DFT-r2SCAN predicts that GaV3C (Cmcm) has a volume per atom of 12.0 Å^3/atom.
DFT-PBEsol predicts that the neutral Zn vacancy (V_Zn) (site 4 of 6) in Zn6MgO7 (Cm) (relative to the pure elements, supercell of 28 atoms) has an E_form of 5.59 eV.
DD-r2SCANH gives a Se dopant on a S site (Se_S) (2-fold site) in NaH2S2O4 (C2) (1 out of 8) a theoretical widest DOS gap near the Fermi level EF of 6.985 eV and a theoretical energy separation between the highest filled and lowest empty states of 6.985 eV.
DFT-r2SCAN gives a Te dopant on a Bi site (Te_Bi) (site 1 of 2) in BiCaO3 (R3) (1 out of 6) an a of 5.900 Å, a c-axis lattice parameter of 14.77 Å, a mean dopant–neighbour distance over the 6 closest atoms of 2.240 Å and a ΔV/V (per-atom volumes) of 0.256 %.
rVV10 predicts that a sheet of SnH2F2 (P21) (thickness of 2 layers) has a VBM depth below vacuum of 6.07 eV.
DFT-r2SCAN predicts that Sn3P4 (R-3m) has an a of 4.100 Å and a c-axis lattice parameter of 35.08 Å.
DFT (LDA) predicts that Al2Co2Ti (R3m) has a magnetic moment per atom of 0.09 μ_B/atom.
DFT-PBEsol predicts that the neutral Sb vacancy (V_Sb) in AlIn3As2Sb2 (Amm2) (relative to the pure elements, supercell of 32 atoms) has an E_form of 2.14 eV.